crystal & space group & case & method & remark & result \\
\hline
LiCo2GaO4 & C2/m & (010) surface, 4.2 Å film & DFT (PBEsol) & - & mean nearest-neighbour (NN) spacing 1.815 Å; film thickness (nucleus to nucleus) 2.957 Å; minimum nearest-neighbour distance 1.644 Å \\
wurtzite CdSe & P63mc & (10-10) surface, 3.7 Å film & DFT-LDA & - & mean nearest-neighbour (NN) spacing 2.529 Å; film thickness (nucleus to nucleus) 1.863 Å; minimum nearest-neighbour distance 2.529 Å \\
ZrSSe & R3m, #160 & two-dimensional structure, layer count 3 & PBE+D3(BJ) & - & mean nearest-neighbour (NN) spacing 2.613 Å; thickness excluding van der Waals radii 15.60 Å; mean layer spacing 6.170 Å \\
Ga$_{2}$AlP$_{3}$ & - & (010) surface slab, ≈12-Å-thick layer, film plane {110} in the underlying cubic frame, outermost P exchanged for As & DFT (PBE) & - & mean nearest-neighbour (NN) spacing 2.375 Å; thickness excluding van der Waals radii 10.42 Å; nearest-neighbor distance between a substituted site and the rest of the film 2.419 Å \\
B27 TiSi & - & (001) surface plane, 10.0-Å-thick slab & DFT (PBE) & - & mean nearest-neighbour (NN) spacing 2.471 Å; film thickness (nucleus to nucleus) 9.213 Å; minimum nearest-neighbour distance 2.386 Å \\
WMo & Cmmm, #65 & (100) surface plane, 9.4-Å-thick slab & DFT (PBEsol) & - & mean nearest-neighbour (NN) spacing 2.638 Å; film thickness (nucleus to nucleus) 7.571 Å; minimum nearest-neighbour distance 2.604 Å \\
B11 ZrAg & - & (100) surface plane, 5.2-Å-thick slab & DFT (PBEsol) & - & mean nearest-neighbour (NN) spacing 2.864 Å; film thickness (nucleus to nucleus) 3.373 Å; minimum nearest-neighbour distance 2.842 Å \\
IrCoNiSi6 & Imm2 & (100) surface, 7.6 Å film & DFT (PBEsol) & - & mean nearest-neighbour (NN) spacing 2.316 Å; film thickness (nucleus to nucleus) 5.818 Å; minimum nearest-neighbour distance 2.280 Å \\
W2MoSi6 & Fmmm & (010) surface, 7.9 Å film & DFT (PBE) & - & mean nearest-neighbour (NN) spacing 2.549 Å; film thickness (nucleus to nucleus) 6.360 Å; minimum nearest-neighbour distance 2.534 Å \\
TaMo$_{2}$ & Cmcm, #63 & (001) surface plane, 11.2-Å-thick slab & DFT (PBEsol) & - & mean nearest-neighbour (NN) spacing 2.685 Å; film thickness (nucleus to nucleus) 8.909 Å; minimum nearest-neighbour distance 2.654 Å \\
AgNiSn$_{2}$ & P$\bar{3}$m1, #164 & (10$\bar{1}$0) surface plane, 3.6-Å-thick slab & DFT (PBE) & - & mean nearest-neighbour (NN) spacing 2.614 Å; film thickness (nucleus to nucleus) 1.986 Å; minimum nearest-neighbour distance 2.571 Å \\
Zr$_{2}$N & P4$_{2}$/mnm, #136 & (100) surface plane, 13.4-Å-thick slab & DFT (PBEsol) & - & mean nearest-neighbour (NN) spacing 2.227 Å; film thickness (nucleus to nucleus) 12.40 Å; minimum nearest-neighbour distance 2.126 Å \\
K$_{5}$Sr$_{2}$As$_{3}$ & I4/mmm, #139 & (100) surface plane, 8.1-Å-thick slab & DFT (PBEsol) & - & mean nearest-neighbour (NN) spacing 3.236 Å; film thickness (nucleus to nucleus) 6.346 Å; minimum nearest-neighbour distance 3.075 Å \\
WSiC2 & R3m & (11-20) surface, 6.2 Å film & DFT (PBE) & - & mean nearest-neighbour (NN) spacing 1.884 Å; film thickness (nucleus to nucleus) 4.900 Å; minimum nearest-neighbour distance 1.805 Å \\
NaAlGe & P4/nmm, #129 & (100) surface plane, 6.2-Å-thick slab & r2SCAN meta-GGA & - & mean nearest-neighbour (NN) spacing 2.728 Å; film thickness (nucleus to nucleus) 4.537 Å; minimum nearest-neighbour distance 2.468 Å \\
B2 YIr & Pm-3m & (110) surface, 14.3 Å film & r2SCAN meta-GGA & - & mean nearest-neighbour (NN) spacing 2.909 Å; film thickness (nucleus to nucleus) 12.23 Å; minimum nearest-neighbour distance 2.816 Å \\
Zr$_{2}$CN & P4/mmm, #123 & (110) surface plane, 11.6-Å-thick slab & DFT (PBE) & - & mean nearest-neighbour (NN) spacing 2.242 Å; film thickness (nucleus to nucleus) 9.380 Å; minimum nearest-neighbour distance 2.148 Å \\
rock salt CsCl & - & (110) surface plane, 12.2-Å-thick slab & DFT (PBEsol) & - & mean nearest-neighbour (NN) spacing 3.360 Å; film thickness (nucleus to nucleus) 9.541 Å; minimum nearest-neighbour distance 3.338 Å \\
MoCrSi2 & P21 & (001) surface, 14.1 Å film & r2SCAN meta-GGA & - & mean nearest-neighbour (NN) spacing 2.380 Å; film thickness (nucleus to nucleus) 12.41 Å; minimum nearest-neighbour distance 2.317 Å \\
RbAgHfTe$_{3}$ & P2$_{1}$/m, #11 & (010) surface plane, 4.2-Å-thick slab & DFT (PBEsol) & - & mean nearest-neighbour (NN) spacing 2.857 Å; film thickness (nucleus to nucleus) 3.543 Å; minimum nearest-neighbour distance 2.676 Å \\
Tl2CdGeTe4 & I-42m & (100) surface, 8.3 Å film & r2SCAN meta-GGA & - & mean nearest-neighbour (NN) spacing 2.845 Å; film thickness (nucleus to nucleus) 7.239 Å; minimum nearest-neighbour distance 2.589 Å \\
rock salt PbS & - & (110) surface plane, 16.7-Å-thick slab & DFT (PBEsol) & - & mean nearest-neighbour (NN) spacing 2.790 Å; film thickness (nucleus to nucleus) 14.55 Å; minimum nearest-neighbour distance 2.755 Å \\
Ga$_{2}$SeS & P6$_{3}$mc, #186 & two-dimensional structure, layer count 4 & r2SCAN+D3(BJ) & - & mean nearest-neighbour (NN) spacing 2.393 Å; thickness excluding van der Waals radii 28.46 Å; mean layer spacing 7.930 Å \\
Cr2CO & P-6m2 & (11-20) surface, 5.4 Å film & DFT (PBE) & doubtful & mean nearest-neighbour (NN) spacing 1.932 Å; film thickness (nucleus to nucleus) 4.153 Å; minimum nearest-neighbour distance 1.894 Å \\
Ag$_{3}$In & C2/m, #12 & (100) surface plane, 15.1-Å-thick slab & DFT (PBE) & - & mean nearest-neighbour (NN) spacing 2.922 Å; film thickness (nucleus to nucleus) 13.09 Å; minimum nearest-neighbour distance 2.870 Å \\
Nb$_{2}$Mn & P$\bar{3}$m1, #164 & (0001) surface plane, 5.7-Å-thick slab & DFT (PBE) & doubtful & mean nearest-neighbour (NN) spacing 2.551 Å; film thickness (nucleus to nucleus) 4.243 Å; minimum nearest-neighbour distance 2.404 Å \\
CrMoCN & P3m1, #156 & (11$\bar{2}$0) surface plane, 5.6-Å-thick slab & DFT (PBE) & doubtful & mean nearest-neighbour (NN) spacing 1.946 Å; film thickness (nucleus to nucleus) 4.092 Å; minimum nearest-neighbour distance 1.853 Å \\
Y$_{2}$O$_{3}$ & R$\bar{3}$c, #167 & (0001) surface plane, 14.9-Å-thick slab & DFT (PBEsol) & - & mean nearest-neighbour (NN) spacing 2.179 Å; film thickness (nucleus to nucleus) 13.57 Å; minimum nearest-neighbour distance 2.054 Å \\
LiSiNO & Pca2$_{1}$, #29 & (100) surface plane, 5.2-Å-thick slab & DFT (PBEsol) & - & mean nearest-neighbour (NN) spacing 1.683 Å; film thickness (nucleus to nucleus) 3.983 Å; minimum nearest-neighbour distance 1.572 Å \\
CoNiSi4 & R-3m & (11-20) surface, 3.8 Å film & DFT (PBEsol) & - & mean nearest-neighbour (NN) spacing 2.278 Å; film thickness (nucleus to nucleus) 2.064 Å; minimum nearest-neighbour distance 2.263 Å \\
α-SnO & P4/nmm & sheet, 3 layers & PBE+D3(BJ) & - & mean nearest-neighbour (NN) spacing 2.245 Å; thickness excluding van der Waals radii 11.95 Å; mean layer spacing 4.797 Å \\
WMo$_{2}$ & Fmmm, #69 & (010) surface plane, 11.1-Å-thick slab & r2SCAN meta-GGA & - & mean nearest-neighbour (NN) spacing 2.673 Å; film thickness (nucleus to nucleus) 8.776 Å; minimum nearest-neighbour distance 2.654 Å \\